First-principles data

Crystal & Symmetry & Theory & Density [g/cm³] & Cohesive energy [eV/atom] & States at Fermi level [per eV per atom] \\
\hline
Gd3W2B10 & P2/m & DFT-r2SCAN & 9.39 & 6.51 & 0.20 \\